MnPd2Pb (Fm-3m, cubic), -1.2% biaxial strain in the (001) plane by PET-OMat-S (machine-learned potential) → cell volume per atom 17.6 Å³/atom